Calculated properties

| Crystal | Symmetry | Theory | Result |
|---|---|---|---|
| BaCuZn2 | R3m | r²SCAN | ⟨V<sub>Bader</sub>⟩(Ba) 31.8 Å3; ⟨V<sub>Bader</sub>⟩(Cu) 20.0 Å3; ⟨V<sub>Bader</sub>⟩(Zn) 21.1 Å3 |
| monoclinic AuSbSe | Cm | r2SCAN+rVV10 | imaginary part of the interband dielectric function at 3 eV 17; imaginary part of the interband dielectric function at 5 eV 6.9 |
| V4Cr3Ga | P4/mmm | r2SCAN with spin–orbit coupling | magnetocrystalline anisotropy constant 0.045 MJ/m³; E<sub>MAE</sub> 0.0042 meV per magnetic atom |
| monoclinic VCrSe<sub>5</sub> | P2<sub>1</sub>/m | r2SCAN+rVV10 | average net Bader charge per Cr atom 1.21 e; average net Bader charge per V atom 1.39 e; average net Bader charge per Se atom -0.52 e |